Simulation summary

| compound | space group | theory | result |
|---|---|---|---|
| PdRh₆V | #123 | r²SCAN | interband contribution to ε2 at 0.5 eV 197; interband contribution to ε2 at 0.75 eV 113; interband contribution to ε2 at 1 eV 74; interband contribution to ε2 at 1.25 eV 65; interband contribution to ε2 at 1.5 eV 59; interband contribution to ε2 at 2 eV 38 |
| Y6InGa2 | Immm | r²SCAN | interband contribution to ε2 at 3 eV 9.4; interband contribution to ε2 at 5 eV 7.0 |
| Sn₃Rh₄Mg | #139 | r²SCAN | interband contribution to ε2 at 0.5 eV 74; interband contribution to ε2 at 0.75 eV 33; interband contribution to ε2 at 1 eV 18; interband contribution to ε2 at 1.25 eV 14; interband contribution to ε2 at 1.5 eV 14; interband contribution to ε2 at 2 eV 13 |
| Ga₇Pd₅Y | #44 | r²SCAN | interband contribution to ε2 at 0.5 eV 97; interband contribution to ε2 at 0.75 eV 78; interband contribution to ε2 at 1 eV 47; interband contribution to ε2 at 1.25 eV 31; interband contribution to ε2 at 1.5 eV 24; interband contribution to ε2 at 2 eV 17 |
| Ga₃MgCa₃ | #63 | r²SCAN | interband contribution to ε2 at 0.5 eV 67; interband contribution to ε2 at 0.75 eV 48; interband contribution to ε2 at 1 eV 33; interband contribution to ε2 at 1.25 eV 27; interband contribution to ε2 at 1.5 eV 21; interband contribution to ε2 at 2 eV 14 |
| Pd₂Mg₃Ca | #191 | r²SCAN | interband contribution to ε2 at 3 eV 4.9; interband contribution to ε2 at 5 eV 3.5 |
| Ni₂₀Sc₃P₆ | #225 | r²SCAN | interband contribution to ε2 at 0.5 eV 43; interband contribution to ε2 at 0.75 eV 48; interband contribution to ε2 at 1 eV 46; interband contribution to ε2 at 1.25 eV 39; interband contribution to ε2 at 1.5 eV 23; interband contribution to ε2 at 2 eV 20 |
| AcPaNi2Si2 | P-3m1 | r²SCAN | interband contribution to ε2 at 0.5 eV 52; interband contribution to ε2 at 0.75 eV 36; interband contribution to ε2 at 1 eV 30; interband contribution to ε2 at 1.25 eV 23; interband contribution to ε2 at 1.5 eV 22; interband contribution to ε2 at 2 eV 21 |
| SnIrSc₂ | #123 | r²SCAN | interband contribution to ε2 at 3 eV 17; interband contribution to ε2 at 5 eV 13 |
| Bi₄In₂YBa₂ | #12 | r2SCAN+rVV10 | interband contribution to ε2 at 3 eV 17; interband contribution to ε2 at 5 eV 7.2 |
| Zn₄PdY | #63 | r²SCAN | interband contribution to ε2 at 3 eV 8.7; interband contribution to ε2 at 5 eV 5.5 |
| La6Si2PBr3 | C2/m | r2SCAN+rVV10 | interband contribution to ε2 at 3 eV 9.2; interband contribution to ε2 at 5 eV 4.8 |
| Cu₂BiBa₂S₅ | #12 | r²SCAN | interband contribution to ε2 at 3 eV 1.7; interband contribution to ε2 at 5 eV 11 |
| SrSb | #194 | r2SCAN+rVV10 | interband contribution to ε2 at 3 eV 2.6; interband contribution to ε2 at 5 eV 9.5 |
| Sn₄Ga₂Ba₃ | #12 | r²SCAN | interband contribution to ε2 at 3 eV 18; interband contribution to ε2 at 5 eV 5.6 |
| AgPt₂Ge₄ | #12 | r²SCAN | interband contribution to ε2 at 0.5 eV 66; interband contribution to ε2 at 0.75 eV 52; interband contribution to ε2 at 1 eV 44; interband contribution to ε2 at 1.25 eV 39; interband contribution to ε2 at 1.5 eV 25; interband contribution to ε2 at 2 eV 16 |
| LaAgSi | P63mc | r²SCAN | interband contribution to ε2 at 0.5 eV 3.2; interband contribution to ε2 at 0.75 eV 6.9; interband contribution to ε2 at 1 eV 29; interband contribution to ε2 at 1.25 eV 36; interband contribution to ε2 at 1.5 eV 25; interband contribution to ε2 at 2 eV 14 |
| PbSnSe2 | P4/mmm | r2SCAN+rVV10 | interband contribution to ε2 at 0.5 eV 8.2; interband contribution to ε2 at 0.75 eV 7.2; interband contribution to ε2 at 1 eV 8.9; interband contribution to ε2 at 1.25 eV 13; interband contribution to ε2 at 1.5 eV 17; interband contribution to ε2 at 2 eV 25 |
| AuSn2P | R3m | r²SCAN | interband contribution to ε2 at 3 eV 12; interband contribution to ε2 at 5 eV 5.4 |
| SnIn₂La | #123 | r²SCAN | interband contribution to ε2 at 0.5 eV 81; interband contribution to ε2 at 0.75 eV 54; interband contribution to ε2 at 1 eV 33; interband contribution to ε2 at 1.25 eV 29; interband contribution to ε2 at 1.5 eV 27; interband contribution to ε2 at 2 eV 19 |
| Sn₂Sc₆Si | #189 | r²SCAN | interband contribution to ε2 at 3 eV 11; interband contribution to ε2 at 5 eV 8.6 |
| CoMgLa₂Ca | #123 | r²SCAN | interband contribution to ε2 at 3 eV 8.5; interband contribution to ε2 at 5 eV 3.6 |
| Mg2HfIn4 | Cmmm | r²SCAN | interband contribution to ε2 at 0.5 eV 57; interband contribution to ε2 at 0.75 eV 54; interband contribution to ε2 at 1 eV 54; interband contribution to ε2 at 1.25 eV 38; interband contribution to ε2 at 1.5 eV 30; interband contribution to ε2 at 2 eV 20 |
| TaZr₂C₃ | #62 | r²SCAN | interband contribution to ε2 at 0.5 eV 28; interband contribution to ε2 at 0.75 eV 11; interband contribution to ε2 at 1 eV 6.7; interband contribution to ε2 at 1.25 eV 5.4; interband contribution to ε2 at 1.5 eV 5.1; interband contribution to ε2 at 2 eV 6.3 |
| Ga₄Ir₂RuSr | #166 | r²SCAN | interband contribution to ε2 at 3 eV 12; interband contribution to ε2 at 5 eV 5.4 |
| Cu₂Pt₃Y | #191 | r²SCAN | interband contribution to ε2 at 0.5 eV 34; interband contribution to ε2 at 0.75 eV 42; interband contribution to ε2 at 1 eV 47; interband contribution to ε2 at 1.25 eV 36; interband contribution to ε2 at 1.5 eV 29; interband contribution to ε2 at 2 eV 25 |
| AlYSi | #109 | r²SCAN | interband contribution to ε2 at 3 eV 14; interband contribution to ε2 at 5 eV 10 |
| Mn2SiB2 | Cmmm | r²SCAN | interband contribution to ε2 at 0.5 eV 66; interband contribution to ε2 at 0.75 eV 52; interband contribution to ε2 at 1 eV 32; interband contribution to ε2 at 1.25 eV 25; interband contribution to ε2 at 1.5 eV 24; interband contribution to ε2 at 2 eV 20 |
| AgCu₃ | #12 | r²SCAN | interband contribution to ε2 at 3 eV 6.3; interband contribution to ε2 at 5 eV 5.0 |
| Sn₃Zn₂Sr₂ | #63 | r²SCAN | interband contribution to ε2 at 3 eV 14; interband contribution to ε2 at 5 eV 4.8 |
| InCu₃Sr₂ | #69 | r²SCAN | interband contribution to ε2 at 0.5 eV 85; interband contribution to ε2 at 0.75 eV 40; interband contribution to ε2 at 1 eV 23; interband contribution to ε2 at 1.25 eV 24; interband contribution to ε2 at 1.5 eV 21; interband contribution to ε2 at 2 eV 7.2 |
| SrScCu10 | Pmmm | r²SCAN | interband contribution to ε2 at 3 eV 9.3; interband contribution to ε2 at 5 eV 5.6 |